Computed values

| formula | symmetry | functional | density of states at the Fermi level [states/eV per atom] | mean Fermi velocity [10⁵ m/s] | spin polarisation near the Fermi level [%] | largest spin moment on one atom [μB] |
|---|---|---|---|---|---|---|
| Mn₂FePd | #123 | PBE | 0.695 | 2.828 | 48.00 | 3.158 |